When ScMgCuAg [F-43m] is calculated with r²SCAN, the mean net atomic charge of Sc from Bader analysis is 1.53 e, the mean net atomic charge of Mg from Bader analysis is 1.54 e, the mean net atomic charge of Cu from Bader analysis is -1.39 e and the mean net atomic charge of Ag from Bader analysis is -1.68 e.
We ran r2SCAN+rVV10 on La3BiTe2 [Cmmm] and found that its mean net atomic charge of La from Bader analysis is 1.52 e, its mean net atomic charge of Bi from Bader analysis is -1.64 e and its mean net atomic charge of Te from Bader analysis is -1.46 e.